{"formula": "CdSbAs", "sg": "I212121", "case": "temperature: 600, bands: hse06, doping: 19", "xc": "Boltzmann transport at a constant relaxation time (r2SCAN's bands fitted to HSE06's, with spin-orbit coupling)", "CRTA Seebeck coefficient α at 600 K for 10¹⁹ cm⁻³ electron doping [uV/K]": -219, "transport effective mass at an electron density of 10¹⁹ cm⁻³ and 600 K [m_e]": 0.19, "N_v*K* (n-type, 10¹⁹ cm⁻³, 600 K)": 1.7, "n-type PF_max (600 K, τ = 10 fs) [μW/(cm K²)]": 11.6, "maximum n-type power factor along the best axis at 600 K (τ = 10 fs) [μW/(cm K²)]": 17.3, "ratio of the maximum n-type power factor along the best axis to the worst-axis power factor at the same carrier concentration and 600 K": 2.7}
{"formula": "LiBaYCd3Sb4", "sg": "P21/m", "case": "temperature: 600, bands: hse06, doping: 19", "xc": "Boltzmann transport at a constant relaxation time (r2SCAN's bands fitted to HSE06's, with spin-orbit coupling)", "CRTA Seebeck coefficient α at 600 K for 10¹⁹ cm⁻³ electron doping [uV/K]": -359, "transport effective mass at an electron density of 10¹⁹ cm⁻³ and 600 K [m_e]": 0.40, "N_v*K* (n-type, 10¹⁹ cm⁻³, 600 K)": 4.1, "n-type PF_max (600 K, τ = 10 fs) [μW/(cm K²)]": 27.9, "maximum n-type power factor along the best axis at 600 K (τ = 10 fs) [μW/(cm K²)]": 42.7, "ratio of the maximum n-type power factor along the best axis to the worst-axis power factor at the same carrier concentration and 600 K": 85.4}
{"formula": "ordered Hg0.5Cd0.5Te", "sg": "I-42d", "case": "temperature: 600, bands: hse06, doping: 19", "xc": "Boltzmann transport at a constant relaxation time (r2SCAN's bands fitted to HSE06's, with spin-orbit coupling)", "CRTA Seebeck coefficient α at 600 K for 10¹⁹ cm⁻³ electron doping [uV/K]": -82, "transport effective mass at an electron density of 10¹⁹ cm⁻³ and 600 K [m_e]": 0.09, "N_v*K* (n-type, 10¹⁹ cm⁻³, 600 K)": 0.6, "n-type PF_max (600 K, τ = 10 fs) [μW/(cm K²)]": 2.1, "maximum n-type power factor along the best axis at 600 K (τ = 10 fs) [μW/(cm K²)]": 2.2, "ratio of the maximum n-type power factor along the best axis to the worst-axis power factor at the same carrier concentration and 600 K": 1.0}
{"formula": "ordered Mg0.5Cd0.5Sb2", "sg": "F222", "case": "temperature: 600, bands: hse06, doping: 19", "xc": "Boltzmann transport at a constant relaxation time (r2SCAN's bands fitted to HSE06's, with spin-orbit coupling)", "CRTA Seebeck coefficient α at 600 K for 10¹⁹ cm⁻³ electron doping [uV/K]": -218, "transport effective mass at an electron density of 10¹⁹ cm⁻³ and 600 K [m_e]": 0.22, "N_v*K* (n-type, 10¹⁹ cm⁻³, 600 K)": 1.3, "n-type PF_max (600 K, τ = 10 fs) [μW/(cm K²)]": 9.8, "maximum n-type power factor along the best axis at 600 K (τ = 10 fs) [μW/(cm K²)]": 40.3, "ratio of the maximum n-type power factor along the best axis to the worst-axis power factor at the same carrier concentration and 600 K": 1.9}
{"formula": "Rb2TlInSe4", "sg": "I-42m", "case": "temperature: 600, bands: hse06, doping: 19", "xc": "Boltzmann transport at a constant relaxation time (r2SCAN's bands fitted to HSE06's, with spin-orbit coupling)", "CRTA Seebeck coefficient α at 600 K for 10¹⁹ cm⁻³ electron doping [uV/K]": -349, "transport effective mass at an electron density of 10¹⁹ cm⁻³ and 600 K [m_e]": 0.49, "N_v*K* (n-type, 10¹⁹ cm⁻³, 600 K)": 1.9, "n-type PF_max (600 K, τ = 10 fs) [μW/(cm K²)]": 18.2, "maximum n-type power factor along the best axis at 600 K (τ = 10 fs) [μW/(cm K²)]": 31.9, "ratio of the maximum n-type power factor along the best axis to the worst-axis power factor at the same carrier concentration and 600 K": 2.8}
{"formula": "AlCdSbSe", "sg": "R3m", "case": "temperature: 600, bands: hse06, doping: 19", "xc": "Boltzmann transport at a constant relaxation time (r2SCAN's bands fitted to HSE06's, with spin-orbit coupling)", "CRTA Seebeck coefficient α at 600 K for 10¹⁹ cm⁻³ electron doping [uV/K]": -153, "transport effective mass at an electron density of 10¹⁹ cm⁻³ and 600 K [m_e]": 0.17, "N_v*K* (n-type, 10¹⁹ cm⁻³, 600 K)": 0.8, "n-type PF_max (600 K, τ = 10 fs) [μW/(cm K²)]": 4.0, "maximum n-type power factor along the best axis at 600 K (τ = 10 fs) [μW/(cm K²)]": 5.1, "ratio of the maximum n-type power factor along the best axis to the worst-axis power factor at the same carrier concentration and 600 K": 1.4}
{"formula": "ordered Cd0.25Zn0.75Sb2", "sg": "P21", "case": "temperature: 600, bands: hse06, doping: 19", "xc": "Boltzmann transport at a constant relaxation time (r2SCAN's bands fitted to HSE06's, with spin-orbit coupling)", "CRTA Seebeck coefficient α at 600 K for 10¹⁹ cm⁻³ electron doping [uV/K]": -457, "transport effective mass at an electron density of 10¹⁹ cm⁻³ and 600 K [m_e]": 0.67, "N_v*K* (n-type, 10¹⁹ cm⁻³, 600 K)": 4.2, "n-type PF_max (600 K, τ = 10 fs) [μW/(cm K²)]": 33.9, "maximum n-type power factor along the best axis at 600 K (τ = 10 fs) [μW/(cm K²)]": 47.4, "ratio of the maximum n-type power factor along the best axis to the worst-axis power factor at the same carrier concentration and 600 K": 5.0}